First-principles data

orthorhombic NbTiGe2 (Pmmm) | DFT (PBEsol) | formation energy -0.42 eV per atom
Ta3Ti (Cmmm) | RPBE (remark: doubtful: it includes the strain energy of another functional's geometry) | formation energy 0.05 eV per atom
MnFe2Co (P-6m2) | DFT (PBE) (remark: doubtful) | formation energy 0.05 eV per atom
tetragonal CuAgAl2Se4 (I-4), 1/1 superlattice | PET-MAD-S 1.6 (machine-learned potential) | formation energy -0.74 eV per atom
LiMg (P-6m2), 3 + 3 superlattice | DFT (PBEsol) (remark: doubtful) | volume 21.4 Å³ per atom
In2SeS, sheet | r²SCAN+D4 (remark: doubtful) | ionization potential 6.57 eV
titanium diselenide, free-standing 2D crystal, two monolayers in the same orientation, selenium above selenium | DFT-LDA | work function 5.60 eV
monoclinic Cd2Hg2Zn2Se3S3 (Pm), 1/1 superlattice | DFT (PBEsol) | mean distance from Se to its 4 nearest neighbours 2.570 Å | mean distance from S to its 4 nearest neighbours 2.485 Å
zirconium(IV) sulfide, free-standing 2D crystal, 180°-twisted bilayer with S directly above non-interfacial S | PBE+D3(BJ) | calculated band gap 1.02 eV
gallium(II) selenide, free-standing 2D crystal, bilayer, one layer rotated by 180°, Se directly above Se | DFT-LDA | binding energy of the two layers 0.066 J/m²
MgCdTe2 (P-4m2) | PET-OMat-S (machine-learned potential) | formation energy -0.67 eV per atom
VPO3, free-standing 2D crystal, bilayer, one layer rotated by 180°, O directly above O | DFT-LDA (remark: doubtful: the cells may be in different spin or electronic states, so their differences needn't come from the stated change) | ionization potential 5.34 eV